{"compound": "zinc-blende GaAs", "space_group": "F-43m", "system": "complex of a substitutional Si impurity at the As site and a substitutional Si impurity at the As site (Si_{As}–Si_{As}), charge -1, spin 1/2, about C2v symmetry, nucleus: As with 4 Ga at 2.45 to 2.46 Å, 8.05 Å from the atom with the most spin, mean of 2 alike", "method": "HSE06", "remark": "probably depends on the cell's size; the isotropic part lacks core polarization; in a test radical the isotropic part was over 25% off the all-electron value", "principal ⁷⁵As hyperfine value (smallest in size) [MHz]": -6.55, "principal ⁷⁵As hyperfine value (middle in size) [MHz]": -6.81, "principal ⁷⁵As hyperfine value (largest in size) [MHz]": 18.2}